First-principles data

Calculations on FePd2Pt (Fmmm, #69) (ISPIN = 1) with BLYP yield a density of states within about 0.4 eV of the Fermi energy of 1.933 states/eV per atom.

Calculations on WMo3SeTe7 (Pm) (+1% uniaxial strain along [100]) with GGA-PBEsol yield a density of states within about 0.4 eV of the Fermi energy of 0.363 states/eV per atom.

With GGA-PBEsol, we obtain for Ti2VCN2 (C2/m) (-1.5% biaxial strain in the (100) plane, other dimensions held) a density of states within about 0.4 eV of the Fermi energy of 0.420 states/eV per atom and an average in-plane normal stress (+ tensile, − compressive) of -11.43 GPa.

Calculations on Si2GeSn (Cm, #8) (-3.6% strain along [100], no Poisson relaxation) with GGA-PBE yield a density of states within about 0.4 eV of the Fermi energy of 0.118 states/eV per atom, a strain energy per atom of 12.96 meV/atom and a uniaxial tensile stress (negative in compression) of -4.718 GPa.

With LDA, we obtain for Co4NiSi10 (R-3m, #166) ([1-100]–[0001] shear strain: +4.5%) a density of states within about 0.4 eV of the Fermi energy of 0.301 states/eV per atom.

Calculations on TiTaC2 (P4/mmm, #123) with RPBE yield a density of states within about 0.4 eV of the Fermi energy of 0.286 states/eV per atom.

With r²SCAN, we obtain for Fe3Co2Ni7 (P-4m2, #115) a density of states within about 0.4 eV of the Fermi energy of 0.508 states/eV per atom, a spin polarization ratio near the Fermi energy of -47.28 % and a largest atomic spin magnetic moment of 3.042 μB.

Calculations on C14 HfAl2 (P63/mmc, #194) (+2% equibiaxial strain in (0001)) with SCAN (remark: doubtful: the average over energy may be far from the value at the Fermi level itself, and can even change the other way) yield a density of states within about 0.4 eV of the Fermi energy of 0.358 states/eV per atom.

With GGA-PBEsol, we obtain for NiPtAg2Cu4 (P4/mmm) a density of states within about 0.4 eV of the Fermi energy of 0.419 states/eV per atom.

With GGA-PBE, we obtain for InLiO (P4222) (at 8 GPa) a density of states within about 0.4 eV of the Fermi energy of 0.314 states/eV per atom.

Calculations on MgPdTe4 (P21/c) with LDA yield a density of states within about 0.4 eV of the Fermi energy of 0.465 states/eV per atom.

With GGA-PBEsol, we obtain for manganese gallium nitride (P4/mmm, #123) (remark: not the ground state) a density of states within about 0.4 eV of the Fermi energy of 0.913 states/eV per atom and a largest atomic spin magnetic moment of 1.513 μB. In the lab, Mn3GaN (cubic, Pm-3m) shows an ordered moment of 2.34 μB (for Mn, 4.2 K).

With LDA, we obtain for HfTaV4N6 (P3m1, #156) (-0.8% equibiaxial strain in (10-10)) a density of states within about 0.4 eV of the Fermi energy of 0.665 states/eV per atom, a strain energy per atom of 2.103 meV/atom and an average in-plane normal stress (+ tensile, − compressive) of -4.518 GPa.

With GGA-PBE, we obtain for FePt2Ni9 (P4/mmm) (+2% uniaxial strain along [001]) a density of states within about 0.4 eV of the Fermi energy of 1.284 states/eV per atom, a spin polarization ratio near the Fermi energy of -55.14 %, a largest atomic spin magnetic moment of 2.916 μB, a strain energy per atom of 1.939 meV/atom and a uniaxial tensile stress (negative in compression) of 3.016 GPa.

With RPBE, we obtain for MnFeNi (Fmm2, #42) a density of states within about 0.4 eV of the Fermi energy of 1.301 states/eV per atom and a largest atomic spin magnetic moment of 2.175 μB.

Calculations on Ir5Sn7 (I4mm) (-4.5% biaxial strain in the (001) plane, other dimensions held) with GGA-PBE yield a density of states within about 0.4 eV of the Fermi energy of 0.298 states/eV per atom, a strain energy per atom of 102.8 meV/atom and an average in-plane normal stress (+ tensile, − compressive) of -20.27 GPa.

Calculations on Co3NiSi8 (R-3m, #166) (+1% strain along [11-20], no Poisson relaxation) with GGA-PBE yield a density of states within about 0.4 eV of the Fermi energy of 0.284 states/eV per atom, a strain energy per atom of 1.082 meV/atom and a uniaxial tensile stress (negative in compression) of 2.777 GPa.

With GGA-PBEsol, we obtain for MnPd2 (Pnma, #62) (uniaxial strain ε = +1% along [001]) a density of states within about 0.4 eV of the Fermi energy of 0.555 states/eV per atom, a largest atomic spin magnetic moment of 3.770 μB, a strain energy per atom of 0.856 meV/atom and a uniaxial tensile stress (negative in compression) of 1.894 GPa. Experiment gives unstrained MnPd2 (orthorhombic, Pnma) an ordered moment of 4 μB (powder, for Mn, sample with 32 at% Mn, neutron diffraction).

With GFN1-xTB (tight binding), we obtain for TaMo3S8 (Imm2, #44) (+4.5% equibiaxial strain in (010)) (remark: doubtful: it relaxed to a cell whose proportions differ from the given one's by over 8%) a density of states within about 0.4 eV of the Fermi energy of 0.401 states/eV per atom, a strain energy per atom of 39.65 meV/atom and an average in-plane normal stress (+ tensile, − compressive) of 7.327 GPa.

With PBE+D3(BJ), we obtain for TaReS4 (P-3m1) (at 6 GPa) a density of states within about 0.4 eV of the Fermi energy of 0.685 states/eV per atom.

Calculations on KCoNiIn9 (P-6m2, #187) (-2.4% equibiaxial strain in (10-10)) with GGA-PBE (remark: doubtful: the k-mesh, or the interpolation on it, may be too coarse) yield a density of states within about 0.4 eV of the Fermi energy of 0.325 states/eV per atom.

Calculations on La2Pd4Ga3Al3 (P6/mmm, #191) (+2% equibiaxial strain in (10-10)) with PBE+SOC yield a density of states within about 0.4 eV of the Fermi energy of 0.433 states/eV per atom.

Calculations on FeNi2 (Cmcm, #63) with LDA yield a density of states within about 0.4 eV of the Fermi energy of 0.909 states/eV per atom, a spin polarization ratio near the Fermi energy of -61.41 % and a largest atomic spin magnetic moment of 2.885 μB.

Calculations on Nb6AsP5 (Imm2, #44) (uniaxial strain ε = +0.8% along [010]) with GGA-PBEsol yield a density of states within about 0.4 eV of the Fermi energy of 0.264 states/eV per atom, a strain energy per atom of 0.705 meV/atom and a uniaxial tensile stress (negative in compression) of 1.936 GPa.